{"formula": "Li4OBr2", "sg": "No. 69", "xc": "LDA", "atomic volume [A^3/atom]": 13.9}
{"formula": "Cd2CoAs2O8", "sg": "P-1", "xc": "HSE", "calculated band gap [eV]": 2.62}